InGaZnO4 with an amorphous structure, In atom (bonded to 5 O; to 6 O without the defect; 2.87 Å from the defect) at an O vacancy (charge +2; the missing O was bonded to 3 In and 1 Ga; nearest metals In at 2.2 Å, Ga at 2.2 Å, In at 2.4 Å, In at 2.9 Å and Zn at 3.5 Å)
functional: r2SCAN meta-GGA
remark: not checked against measurements; a learned potential made the glass; without the cell's charged background, about 0.2 eV higher per unit of positive charge; with the core hole its sign may differ
In 1s binding energy shift without final-state effects, relative to the In average in the defect-free film: 0.47 eV
In 1s binding energy shift in the initial-state approximation, relative to the same atom without the defect: 0.12 eV

a-In–Ga–Zn–O with cation ratio In:Ga:Zn = 2:2:1, In atom (bonded to 6 O; 3.50 Å from the defect) at interstitial H (charge +1; as a hydroxyl; nearest metals Zn at 2.4 Å, Zn at 2.4 Å, In at 2.7 Å, In at 3.4 Å and Ga at 3.5 Å)
functional: r2SCAN meta-GGA
remark: not checked against measurements; a learned potential made the glass; without the cell's charged background, about 0.2 eV higher per unit of positive charge; with the core hole its sign may differ
In 1s binding energy shift without final-state effects, relative to the In average in the defect-free film: 0.36 eV
In 1s binding energy shift in the initial-state approximation, relative to the same atom without the defect: 0.10 eV